## aqueous species Cu(C₆H₄N₃)₂⁻, linear, singlet, ligand bound by 2 ring N; ligand, in any protonation state: benzotriazole
ωB97M-V/SMD//B3LYP-D4 with no outer waters results
Wiberg bond index between Cu and the ring N of the ligand: 0.29